r2SCAN+rVV10 predicts that In8 Sb16 Sn4 Tc1 Zn3 (P-4m2) has a formation energy of -0.1 eV/atom.